First-principles data

| crystal | space group | functional | remark | result |
|---|---|---|---|---|
| FeYSiO5 | C2/c | r2SCAN | not an altermagnet | current spin polarization P (maximized over direction) 0.00 %; maximum altermagnetic spin splitting 0.00 eV; average AM spin splitting 0.000 eV |
| VCuKOF5 | Cc | r2SCAN+U | not an altermagnet, but too close in energy to one to be ranked | current spin polarization P (maximized over direction) 0.00 %; maximum altermagnetic spin splitting 0.00 eV; average AM spin splitting 0.000 eV |
| MoTaO4 | I41md | r2SCAN+U | not an altermagnet | current spin polarization P (maximized over direction) 0.00 %; maximum altermagnetic spin splitting 0.00 eV; average AM spin splitting 0.000 eV |
| Cu5NiMn2 | P4/mmm | r2SCAN | not an altermagnet | current spin polarization P (maximized over direction) 0.00 %; maximum altermagnetic spin splitting 0.00 eV; average AM spin splitting 0.000 eV |
| CrNaP2S6 | P21/c | r2SCAN | - | current spin polarization P (maximized over direction) 0.00 %; maximum altermagnetic spin splitting 0.00 eV; average AM spin splitting 0.000 eV; altermagnetic (AM) stabilisation energy ΔE = min(E_non-AM) − min(E_AM) -32.0 meV per magnetic atom |
| Mo2OBr2 | C2/m | r2SCAN+U+rVV10 | not an altermagnet | current spin polarization P (maximized over direction) 0.00 %; maximum altermagnetic spin splitting 0.00 eV; average AM spin splitting 0.000 eV |
| Ba3Cr2MnRu3H18 | Cc | r2SCAN | not an altermagnet | current spin polarization P (maximized over direction) 0.00 %; maximum altermagnetic spin splitting 0.00 eV; average AM spin splitting 0.000 eV |
| MoNbO4 | I41md | r2SCAN+U | not an altermagnet | current spin polarization P (maximized over direction) 0.00 %; maximum altermagnetic spin splitting 0.00 eV; average AM spin splitting 0.000 eV |